Relaxed structures from a DFT study of these cases:
- an O vacancy with added S near the interface of amorphous Al2O3 on β-Ga2O3(-201)
- an O vacancy near the interface of amorphous Al2O3 on β-Ga2O3(-201)

They can include metastable forms and reference structures, such as a clean host or a free molecule. Learned potentials proposed many of the starting structures, and made any amorphous part.

A periodic cell (Al48Ga60O161S), relaxed in r2SCAN:
270
Lattice="10.5862 0 0 0.3246 10.5813 0 0 0 25.3893" pbc="T T T"
Al 0.459 9.953 0.038
Ga 5.967 8.685 0.142
Ga 3.68 6.653 0.24
Ga 7.822 0.151 0.417
Ga 9.874 2.257 0.352
Ga 1.685 4.233 0.467
O 3.377 4.852 0.828
O 5.449 6.938 0.788
O 7.61 9.078 1.033
O 0.974 2.668 1.09
O 0.397 5.518 1.073
O 4.764 9.953 1.104
O 9.588 0.474 1.177
O 3.879 1.91 1.243
O 6.193 4.025 1.173
O 8.382 6.133 1.161
O 6.651 1.438 1.263
O 2.602 7.697 1.282
O 10.485 8.497 1.306
O 1.847 10.433 1.311
O 8.781 3.393 1.378
Ga 6.448 5.877 2.032
Ga 4.337 3.755 2.093
Ga 2.073 1.594 2.232
Ga 1.033 7.188 2.249
Ga 8.686 8.022 2.187
Ga 3.207 9.274 2.173
Ga 5.061 0.786 2.426
Ga 7.259 2.894 2.493
Ga 9.365 4.948 2.479
Ga 10.836 10.107 2.632
O 4.93 5.304 3.133
O 2.752 3.207 3.15
O 7.115 7.356 3.151
O 3.311 0.373 3.294
O 5.494 2.514 3.333
O 9.887 6.715 3.252
O 7.656 4.632 3.354
O 2.068 6.022 3.412
O 4.285 8.177 3.408
O 1.487 8.829 3.402
O 9.253 9.442 3.448
O 0.624 1.072 3.477
O 10.513 3.917 3.54
O 6.452 10.242 3.499
O 8.325 1.753 3.579
Ga 3.774 6.489 3.957
Ga 5.981 8.525 4.019
Ga 10.005 2.257 4.14
Ga 1.648 4.352 4.058
Ga 7.788 0.094 4.151
Ga 9.738 6.876 5.128
Ga 3.185 0.503 5.154
Ga 5.359 2.634 5.194
Ga 7.542 4.759 5.208
Ga 1.37 8.946 5.246
O 4.887 0.939 5.705
O 7.062 3.064 5.724
O 9.254 5.194 5.698
O 0.841 7.266 5.715
O 3.061 9.412 5.74
O 2.042 1.703 5.922
O 4.192 3.834 5.902
O 1.474 4.475 5.911
O 6.383 5.958 5.919
O 3.648 6.596 5.856
O 8.585 8.053 5.923
O 5.846 8.701 5.895
O 10.773 10.165 5.944
O 7.671 0.247 5.986
O 9.856 2.378 5.976
Ga 2.656 3.235 6.943
Ga 4.825 5.369 6.92
Ga 1.881 6.22 6.94
Ga 7.035 7.479 6.946
Ga 4.082 8.338 6.948
Ga 0.491 1.121 6.96
Ga 8.089 2.011 6.996
Ga 10.272 4.129 6.971
Ga 9.219 9.583 6.969
Ga 6.24 10.466 6.976
O 2.51 7.761 7.947
O 9.305 0.765 7.981
O 6.528 1.43 7.988
O 0.912 2.87 7.952
O 8.704 3.562 7.965
O 3.079 5 7.962
O 0.331 5.653 7.961
O 5.264 7.107 7.965
O 7.446 9.211 7.983
O 4.701 9.875 7.978
O 5.857 4.292 8.149
O 1.534 0.041 8.177
O 3.697 2.163 8.163
O 8.072 6.406 8.171
O 10.266 8.518 8.169
Ga 7.54 4.744 8.749
Ga 3.218 0.49 8.755
Ga 5.37 2.628 8.756
Ga 9.765 6.843 8.753
Ga 1.366 8.949 8.761
Ga 9.187 0.89 9.84
Ga 0.803 2.976 9.814
Ga 2.941 5.117 9.831
Ga 5.166 7.221 9.836
Ga 7.346 9.314 9.852
O 0.314 1.294 10.368
O 2.489 3.424 10.383
O 4.629 5.56 10.401
O 6.857 7.637 10.426
O 9.027 9.795 10.404
O 10.226 4.187 10.484
O 3.101 0.611 10.615
O 8.03 2.09 10.597
O 5.239 2.717 10.608
O 7.364 4.825 10.581
O 9.696 7.034 10.585
O 3.992 8.401 10.608
O 1.258 9.072 10.615
O 6.18 10.526 10.605
O 1.803 6.289 10.661
Ga 1.333 0.258 11.63
Ga 6.471 1.508 11.595
Ga 8.682 3.673 11.579
Ga 5.671 4.494 11.62
Ga 0.194 5.697 11.633
Ga 2.429 7.826 11.64
Ga 10.076 8.693 11.624
Ga 4.624 9.947 11.602
Ga 3.5 2.375 11.66
Ga 7.893 6.566 11.729
O 9.099 5.332 12.469
O 6.825 3.222 12.639
O 2.867 9.586 12.649
O 10.697 10.234 12.634
O 4.703 1.126 12.7
O 1.95 1.793 12.66
O 9.721 2.51 12.745
O 4.117 3.921 12.655
O 6.295 6.006 12.701
O 8.517 8.147 12.65
O 7.49 0.434 12.841
O 0.689 7.52 12.75
O 5.654 8.878 12.835
O 1.259 4.66 12.878
O 3.441 6.819 12.956
Ga 9.202 0.866 13.313
Ga 0.762 2.998 13.435
Ga 2.944 5.113 13.432
Ga 7.349 9.322 13.369
Ga 5.149 7.224 13.455
Al 6.656 3.369 14.384
Al 2.8 9.692 14.404
Al 4.662 1.149 14.489
Al 0.57 7.648 14.526
O 4.444 10.109 14.947
O 6.266 1.738 14.996
S 8.664 3.991 15.016
O 2.185 8.21 15.144
O 1.312 0.171 15.186
O 9.106 0.894 15.187
O 5.591 4.529 15.214
O 7.235 9.494 15.234
O 0.766 2.793 15.282
O 2.931 5.003 15.257
O 0.405 6.087 15.295
O 5.382 7.347 15.315
O 3.56 2.263 15.365
O 9.994 8.707 15.402
O 8.069 6.776 15.527
Al 6.478 6.02 15.884
Al 1.937 1.638 15.985
Al 7.272 0.625 16.102
Al 4.084 3.856 16.114
Al 9.482 5.767 16.111
Al 9.687 2.424 16.201
Al 5.55 9.029 16.174
Al 10.525 10.253 16.189
Al 8.371 8.396 16.394
Al 1.58 5.241 16.493
Al 2.392 8.316 16.926
O 5.652 0.132 17.063
O 0.084 1.279 17.192
O 7.987 2.048 17.206
O 10.552 4.443 17.191
O 8.743 10.101 17.209
O 3.977 9.049 17.275
O 6.891 5.241 17.433
O 6.751 8.141 17.404
O 2.735 4.178 17.461
O 1.695 6.79 17.477
O 1.067 9.394 17.485
O 2.611 1.008 17.563
O 9.379 6.905 17.649
O 5.131 3.454 17.679
Al 4.119 0.144 17.941
Al 6.98 3.34 18.103
Al 1.1 0.368 18.317
Al 8.095 5.925 18.489
Al 7.836 0.611 18.775
Al 3.889 4.119 18.757
Al 0.488 7.4 18.794
Al 10.269 4.176 18.925
O 8.496 4.239 18.969
O 6.63 1.929 19.242
Al 6.616 8.352 19.156
O 0.189 5.759 19.633
O 4.371 0.456 19.69
O 4.227 5.577 19.684
O 2.108 7.903 19.739
O 4.913 8.375 19.743
O 7.566 9.7 19.703
O 0.5 2.906 19.831
O 7.481 6.881 19.785
O 9.188 0.705 19.863
O 10.299 8.576 19.917
O 1.196 0.159 19.988
O 3.511 2.958 20.031
Al 3.636 7.181 20.148
Al 5.219 2.072 20.324
Al 1.954 3.095 20.833
Al 4.396 9.742 20.837
Al 10.548 1.292 20.903
Al 1.223 9.108 20.918
Al 9.059 9.644 20.859
O 5.829 3.733 21.009
Al 5.048 5.309 21.384
Al 0.342 5.83 21.377
Al 8 6.54 21.46
O 1.681 4.669 21.713
O 4.103 6.869 21.831
O 2.914 9.447 21.82
O 9.239 5.261 21.858
O 10.599 10.254 21.922
O 5.377 1.484 22.014
O 1.575 1.843 21.958
O 8.655 8.077 21.956
O 6.421 6.253 22.114
O 0.891 7.35 22.052
O 5.559 9.328 22.096
O 9.507 2.229 22.228
O 7.823 0.017 22.305
Al 6.17 0.082 22.761
Al 5.617 3.145 22.8
O 4.305 4.422 22.805
Al 8.894 3.743 22.908
Al 5.488 7.661 22.855
Al 9.26 0.667 23.22
Al 2.664 4.762 23.213
O 7.204 3.719 23.516
Al 3.108 9.424 23.603
Al 1.742 1.727 23.687
Al 8.633 8.299 23.711
Al 0.983 7.382 23.785
O 6.923 7.972 24.011
O 3.063 0.548 24.119
O 2.069 3.406 24.174
O 2.204 6.145 24.236
O 4.277 8.175 24.21
O 9.863 7.044 24.263
O 1.526 8.967 24.287
O 0.239 1.035 24.356
O 5.289 2.43 24.436
O 9.772 4.152 24.405
O 9.414 9.743 24.403
O 6.215 10.507 24.515
O 8.266 1.675 24.672
Al 4.503 0.982 25.16
Al 6.84 2.894 25.177
Al 9.58 5.65 25.308

A periodic cell (Al48Ga60O161S, charge +3, net moment 1 μB), relaxed in r2SCAN:
270
Lattice="10.5862 0 0 0.3246 10.5813 0 0 0 25.3893" pbc="T T T"
Al 0.467 9.931 0.039
Ga 5.97 8.674 0.139
Ga 3.687 6.638 0.235
Ga 7.831 0.139 0.426
Ga 9.886 2.245 0.357
Ga 1.695 4.219 0.458
O 3.383 4.84 0.829
O 5.451 6.932 0.79
O 7.612 9.067 1.034
O 0.984 2.66 1.099
O 0.403 5.501 1.078
O 4.766 9.945 1.097
O 9.593 0.465 1.184
O 3.886 1.904 1.234
O 6.207 4.009 1.152
O 8.388 6.123 1.162
O 6.654 1.428 1.251
O 2.608 7.679 1.279
O 10.487 8.482 1.308
O 1.849 10.42 1.313
O 8.813 3.381 1.397
Ga 6.462 5.867 2.014
Ga 4.345 3.744 2.085
Ga 2.079 1.586 2.23
Ga 1.036 7.171 2.235
Ga 8.692 8.009 2.182
Ga 3.212 9.263 2.153
Ga 5.067 0.781 2.408
Ga 7.272 2.887 2.468
Ga 9.383 4.933 2.474
Ga 10.841 10.096 2.63
O 4.944 5.292 3.131
O 2.767 3.189 3.173
O 7.124 7.343 3.156
O 3.314 0.369 3.286
O 5.508 2.511 3.322
O 7.667 4.622 3.349
O 9.893 6.698 3.256
O 2.062 6.019 3.43
O 4.277 8.181 3.414
O 1.487 8.811 3.4
O 0.632 1.054 3.5
O 9.261 9.428 3.46
O 6.448 10.249 3.504
O 8.319 1.76 3.598
O 10.511 3.919 3.581
Ga 3.779 6.482 3.926
Ga 5.983 8.524 3.984
Ga 7.792 0.09 4.132
Ga 10.007 2.247 4.136
Ga 1.654 4.342 4.055
Ga 3.175 0.509 5.129
Ga 9.743 6.861 5.113
Ga 5.369 2.634 5.167
Ga 7.553 4.751 5.184
Ga 1.371 8.928 5.227
O 4.866 0.957 5.718
O 7.053 3.079 5.764
O 9.244 5.2 5.751
O 3.646 6.596 5.846
O 0.823 7.268 5.763
O 3.04 9.433 5.762
O 4.209 3.82 5.925
O 1.47 4.471 5.933
O 6.405 5.944 5.936
O 8.6 8.034 5.938
O 5.848 8.703 5.877
O 7.678 0.247 5.978
O 2.042 1.691 5.962
O 9.857 2.37 5.995
O 10.786 10.13 5.986
Ga 2.661 3.231 6.934
Ga 4.833 5.371 6.887
Ga 1.884 6.215 6.933
Ga 7.038 7.481 6.914
Ga 4.083 8.337 6.898
Ga 6.237 10.465 6.926
Ga 0.489 1.105 6.957
Ga 8.095 2.002 6.982
Ga 10.279 4.12 6.967
Ga 9.22 9.56 6.952
O 5.257 7.114 7.931
O 9.305 0.741 7.982
O 6.536 1.416 7.994
O 0.898 2.877 7.992
O 8.727 3.543 8.031
O 3.091 5.003 7.953
O 0.346 5.621 8.043
O 2.524 7.749 7.969
O 7.447 9.221 7.955
O 4.709 9.867 7.98
O 1.497 0.057 8.249
O 3.671 2.187 8.209
O 5.848 4.326 8.205
O 8.052 6.441 8.228
O 10.23 8.504 8.261
Ga 3.217 0.484 8.721
Ga 5.374 2.626 8.708
Ga 7.547 4.758 8.714
Ga 1.363 8.932 8.745
Ga 9.757 6.814 8.779
Ga 9.197 0.837 9.808
Ga 0.779 3.022 9.822
Ga 2.964 5.144 9.783
Ga 5.1 7.288 9.758
Ga 7.312 9.384 9.782
O 2.441 3.508 10.444
O 4.628 5.626 10.409
O 6.781 7.724 10.376
O 8.992 9.773 10.44
O 0.245 1.374 10.463
O 3.074 0.648 10.605
O 8.017 2.042 10.562
O 5.242 2.771 10.583
O 7.482 4.901 10.627
O 1.847 6.345 10.645
O 3.966 8.466 10.582
O 1.204 9.068 10.633
O 6.152 10.568 10.578
O 10.233 4.214 10.705
O 9.612 6.885 10.718
Ga 8.63 3.554 11.48
Ga 1.323 0.272 11.603
Ga 6.436 1.507 11.566
Ga 3.502 2.399 11.611
Ga 5.662 4.524 11.557
Ga 0.355 5.759 11.629
Ga 7.771 6.687 11.585
Ga 2.455 7.896 11.624
Ga 4.609 9.993 11.579
Ga 10.05 8.705 11.657
O 1.953 1.818 12.649
O 6.846 3.249 12.563
O 2.838 9.619 12.641
O 4.692 1.169 12.666
O 4.159 3.937 12.67
O 6.31 6.039 12.668
O 8.477 8.116 12.665
O 10.686 10.25 12.663
O 7.493 0.464 12.821
O 0.634 7.499 12.783
O 5.648 8.921 12.803
O 9.635 2.613 12.896
O 1.261 4.727 12.945
O 3.445 6.875 12.937
O 8.987 5.154 12.972
Ga 9.194 0.881 13.339
Ga 0.8 3.011 13.399
Ga 2.996 5.159 13.394
Ga 5.157 7.273 13.432
Ga 7.334 9.362 13.351
Al 6.582 3.456 14.284
S 8.672 4.515 14.365
Al 2.768 9.778 14.395
Al 4.627 1.22 14.457
Al 0.541 7.729 14.565
O 6.237 1.841 14.898
O 4.42 10.178 14.895
O 1.31 0.31 15.161
O 9.136 1.034 15.191
O 5.673 4.633 15.225
O 3.056 5.143 15.225
O 2.142 8.31 15.16
O 7.243 9.589 15.211
O 3.552 2.368 15.336
O 0.742 2.936 15.259
O 5.41 7.444 15.283
O 0.411 6.141 15.351
O 9.974 8.827 15.447
O 8.135 6.836 15.547
Al 6.493 6.172 15.937
Al 1.934 1.767 16.004
Al 7.255 0.829 16.082
Al 4.137 3.932 16.102
Al 5.528 9.15 16.133
Al 10.59 10.41 16.157
Al 9.76 2.628 16.274
Al 9.524 5.874 16.256
Al 1.744 5.42 16.412
Al 8.337 8.575 16.373
O 7.972 2.56 16.763
O 5.604 0.26 16.961
Al 2.37 8.442 16.962
O 10.185 4.318 17.124
O 0.093 1.413 17.2
O 3.977 9.141 17.244
O 8.635 10.335 17.236
O 2.685 4.23 17.406
O 7.088 5.28 17.353
O 6.756 8.202 17.375
O 1.703 6.874 17.461
O 1.07 9.552 17.452
O 2.61 1.117 17.562
O 5.138 3.603 17.655
O 9.437 6.921 17.742
Al 4.11 0.226 17.918
Al 7.004 3.44 18.049
Al 1.095 0.49 18.352
Al 8.161 5.921 18.58
Al 3.84 4.152 18.745
Al 7.81 0.481 18.903
Al 0.491 7.364 18.855
O 6.688 1.908 19.045
Al 10.191 4.102 18.965
O 8.431 4.23 19.097
Al 6.579 8.315 19.168
O 0.2 5.684 19.605
O 4.426 0.464 19.654
O 4.202 5.595 19.659
O 2.095 7.893 19.72
O 4.882 8.378 19.715
O 0.514 2.852 19.787
O 7.446 6.866 19.808
O 7.555 9.624 19.76
O 9.2 0.672 19.884
O 10.298 8.554 19.93
O 1.212 0.148 19.994
O 3.503 2.938 19.963
Al 3.619 7.188 20.176
Al 5.274 2.076 20.255
Al 1.966 3.063 20.818
Al 4.415 9.756 20.828
Al 10.559 1.253 20.947
O 5.843 3.717 20.916
Al 1.239 9.097 20.929
Al 9.08 9.577 20.938
Al 5.05 5.288 21.358
Al 0.348 5.786 21.379
Al 7.993 6.508 21.499
O 1.688 4.632 21.691
O 9.246 5.231 21.844
O 4.109 6.844 21.831
O 2.933 9.426 21.8
O 5.442 1.462 21.938
O 10.619 10.217 21.938
O 1.578 1.821 21.951
O 0.905 7.312 22.033
O 8.669 8.038 21.982
O 6.412 6.215 22.125
O 5.577 9.304 22.071
O 9.518 2.2 22.224
O 8.167 10.569 22.308
O 4.299 4.358 22.731
Al 6.184 0.057 22.755
Al 5.627 3.108 22.759
Al 8.901 3.712 22.91
Al 5.49 7.642 22.861
Al 9.261 0.653 23.248
Al 2.676 4.731 23.198
O 7.201 3.687 23.475
Al 3.112 9.404 23.597
Al 1.747 1.71 23.688
Al 8.641 8.27 23.746
Al 0.995 7.353 23.774
O 6.926 7.949 24.01
O 3.066 0.528 24.102
O 2.076 3.387 24.168
O 2.221 6.117 24.22
O 4.282 8.16 24.202
O 9.879 7.017 24.262
O 1.529 8.944 24.274
O 0.243 1.019 24.359
O 5.284 2.399 24.393
O 9.771 4.13 24.404
O 9.419 9.725 24.413
O 6.212 10.487 24.501
O 8.271 1.663 24.669
Al 4.5 0.963 25.147
Al 6.825 2.871 25.148
Al 9.585 5.628 25.309

A periodic cell (Al48Ga60O161S, charge +4), relaxed in r2SCAN:
270
Lattice="10.5862 0 0 0.3246 10.5813 0 0 0 25.3893" pbc="T T T"
Al 0.47 9.949 0.049
Ga 5.974 8.691 0.143
Ga 3.693 6.649 0.247
Ga 7.829 0.157 0.436
Ga 9.889 2.252 0.379
Ga 1.697 4.235 0.469
O 3.386 4.853 0.829
O 5.459 6.944 0.784
O 7.616 9.079 1.034
O 0.992 2.672 1.098
O 0.412 5.521 1.076
O 4.769 9.962 1.097
O 9.593 0.478 1.19
O 3.89 1.922 1.243
O 6.209 4.027 1.157
O 8.396 6.142 1.161
O 6.653 1.444 1.253
O 2.61 7.696 1.276
O 10.49 8.496 1.307
O 1.851 10.434 1.316
O 8.808 3.396 1.391
Ga 6.461 5.878 2.017
Ga 4.344 3.756 2.091
Ga 2.081 1.596 2.237
Ga 1.039 7.183 2.234
Ga 8.693 8.019 2.184
Ga 3.214 9.276 2.156
Ga 5.067 0.792 2.416
Ga 7.27 2.898 2.474
Ga 9.38 4.946 2.472
Ga 10.843 10.104 2.638
O 4.944 5.303 3.131
O 2.766 3.201 3.174
O 7.124 7.352 3.154
O 3.315 0.374 3.289
O 5.508 2.519 3.326
O 7.668 4.631 3.349
O 9.895 6.706 3.256
O 2.061 6.029 3.43
O 4.277 8.189 3.415
O 1.489 8.817 3.4
O 0.632 1.065 3.499
O 9.262 9.435 3.46
O 6.448 10.255 3.505
O 8.318 1.768 3.597
O 10.507 3.927 3.576
Ga 3.778 6.491 3.927
Ga 5.984 8.53 3.984
Ga 7.792 0.096 4.13
Ga 10.005 2.255 4.134
Ga 1.65 4.352 4.053
Ga 3.177 0.497 5.131
Ga 9.745 6.852 5.112
Ga 5.369 2.626 5.17
Ga 7.553 4.745 5.184
Ga 1.374 8.917 5.227
O 4.866 0.95 5.724
O 7.051 3.075 5.769
O 9.242 5.194 5.757
O 3.644 6.592 5.85
O 0.822 7.261 5.77
O 3.039 9.424 5.77
O 4.205 3.811 5.924
O 1.465 4.465 5.932
O 6.405 5.934 5.939
O 8.6 8.024 5.936
O 5.848 8.697 5.879
O 7.677 0.237 5.978
O 2.04 1.678 5.957
O 9.853 2.361 5.993
O 10.787 10.118 5.98
Ga 0.489 1.09 6.944
Ga 2.656 3.219 6.922
Ga 4.828 5.363 6.879
Ga 1.881 6.205 6.936
Ga 7.037 7.473 6.907
Ga 4.082 8.326 6.903
Ga 9.221 9.547 6.942
Ga 6.237 10.453 6.927
Ga 8.094 1.989 6.978
Ga 10.278 4.109 6.965
O 5.259 7.103 7.934
O 9.306 0.719 7.974
O 6.534 1.404 7.99
O 0.895 2.858 7.984
O 8.726 3.529 8.032
O 3.085 4.991 7.951
O 2.525 7.734 7.982
O 7.447 9.204 7.959
O 4.707 9.853 7.985
O 0.346 5.607 8.051
O 3.656 2.175 8.206
O 5.833 4.318 8.204
O 8.046 6.436 8.232
O 1.486 0.047 8.256
O 10.224 8.496 8.267
Ga 3.21 0.469 8.712
Ga 5.363 2.611 8.684
Ga 7.538 4.748 8.684
Ga 1.359 8.919 8.745
Ga 9.755 6.803 8.774
Ga 9.209 0.78 9.793
Ga 0.785 2.983 9.807
Ga 2.955 5.122 9.776
Ga 5.107 7.259 9.755
Ga 7.317 9.334 9.784
O 2.434 3.488 10.447
O 4.615 5.606 10.416
O 6.783 7.684 10.408
O 0.234 1.349 10.476
O 8.023 1.98 10.54
O 8.99 9.732 10.46
O 3.067 0.62 10.604
O 5.23 2.73 10.563
O 7.471 4.861 10.604
O 3.98 8.43 10.604
O 1.202 9.046 10.644
O 6.151 10.523 10.568
O 10.244 4.174 10.698
O 1.849 6.317 10.668
O 9.615 6.864 10.725
Ga 8.63 3.508 11.408
Ga 6.437 1.457 11.527
Ga 5.657 4.478 11.517
Ga 1.319 0.246 11.602
Ga 3.492 2.365 11.597
Ga 0.345 5.724 11.621
Ga 7.788 6.634 11.599
Ga 2.457 7.872 11.622
Ga 4.615 9.967 11.573
Ga 10.047 8.677 11.674
O 6.844 3.181 12.501
O 1.93 1.8 12.648
O 2.841 9.595 12.641
O 4.677 1.131 12.659
O 4.159 3.9 12.655
O 6.31 5.976 12.682
O 8.485 8.063 12.718
O 10.679 10.236 12.687
O 7.487 0.429 12.825
O 0.632 7.49 12.806
O 5.671 8.911 12.823
O 9.575 2.645 12.935
O 8.958 5.185 12.88
O 1.252 4.719 12.963
O 3.447 6.864 12.963
Ga 9.181 0.881 13.327
Ga 0.775 2.999 13.385
Ga 3.005 5.13 13.369
Ga 5.177 7.253 13.387
Ga 7.361 9.332 13.394
Al 6.565 3.339 14.199
S 8.642 4.539 14.255
Al 4.617 1.156 14.444
Al 2.791 9.737 14.384
Al 0.541 7.731 14.573
O 6.24 1.756 14.867
O 4.443 10.11 14.9
O 1.32 0.266 15.153
O 9.134 1.014 15.202
O 5.618 4.443 15.167
O 3.105 5.129 15.215
O 8.158 5.838 15.207
O 2.147 8.289 15.177
O 3.523 2.301 15.318
O 0.721 2.906 15.25
O 5.545 7.373 15.26
O 7.307 9.522 15.275
O 0.456 6.127 15.365
O 9.957 8.791 15.514
Al 6.354 5.916 15.82
Al 1.906 1.738 15.998
Al 7.249 0.84 16.102
Al 4.093 3.833 16.099
Al 10.647 10.413 16.12
Al 5.587 9.118 16.158
Al 9.748 2.612 16.268
Al 9.64 5.773 16.298
Al 1.842 5.481 16.409
Al 8.407 8.725 16.641
O 7.944 2.601 16.738
O 5.611 0.272 16.954
Al 2.396 8.477 16.962
O 0.111 1.407 17.183
O 10.173 4.297 17.15
O 4.012 9.127 17.247
O 8.641 10.42 17.313
O 2.68 4.254 17.408
O 6.768 5.351 17.404
O 9.1 7.005 17.438
O 6.788 8.284 17.437
O 1.703 6.915 17.491
O 1.084 9.558 17.468
O 2.607 1.103 17.555
O 5.078 3.509 17.646
Al 4.122 0.236 17.913
Al 6.938 3.456 18.034
Al 1.093 0.505 18.369
Al 7.95 6.018 18.478
Al 3.838 4.172 18.75
Al 7.823 0.565 18.969
Al 10.12 4.189 18.997
O 8.354 4.354 18.997
Al 0.669 7.454 18.963
O 6.691 1.955 19.065
Al 6.583 8.406 19.226
O 4.432 0.5 19.648
O 4.218 5.625 19.65
O 10.736 5.803 19.567
O 4.893 8.443 19.735
O 0.469 2.954 19.811
O 7.46 6.953 19.808
O 2.179 7.974 19.765
O 7.585 9.693 19.798
O 9.237 0.736 19.898
O 10.339 8.617 19.909
O 1.235 0.209 20.016
O 3.48 2.974 19.973
Al 3.684 7.222 20.196
Al 5.254 2.109 20.266
Al 1.944 3.126 20.824
O 5.838 3.739 20.911
Al 4.424 9.819 20.859
Al 10.566 1.313 20.979
Al 1.275 9.179 20.987
Al 9.105 9.619 20.966
Al 5.065 5.307 21.372
Al 0.335 5.843 21.378
Al 8.009 6.545 21.484
O 1.686 4.704 21.677
O 9.25 5.251 21.808
O 4.133 6.868 21.844
O 2.952 9.489 21.836
O 5.433 1.481 21.941
O 10.633 10.257 21.949
O 1.567 1.883 21.959
O 0.913 7.37 22.021
O 8.699 8.069 21.977
O 6.432 6.243 22.111
O 5.605 9.331 22.068
O 9.513 2.235 22.238
O 7.858 0.027 22.313
O 4.296 4.378 22.729
Al 6.199 0.086 22.767
Al 5.623 3.126 22.773
Al 8.898 3.747 22.919
Al 5.511 7.672 22.871
Al 2.676 4.771 23.198
Al 9.261 0.695 23.277
O 7.199 3.712 23.473
Al 3.129 9.445 23.636
Al 1.748 1.749 23.702
Al 1.012 7.389 23.774
Al 8.656 8.293 23.751
O 6.945 7.97 24.008
O 3.071 0.574 24.116
O 2.066 3.432 24.164
O 2.242 6.163 24.209
O 4.304 8.2 24.205
O 9.896 7.042 24.251
O 1.538 8.979 24.277
O 0.246 1.048 24.364
O 5.292 2.421 24.401
O 9.77 4.174 24.395
O 9.427 9.75 24.414
O 6.221 10.509 24.506
O 8.274 1.686 24.674
Al 4.512 0.988 25.162
Al 6.835 2.898 25.158
Al 9.596 5.661 25.31
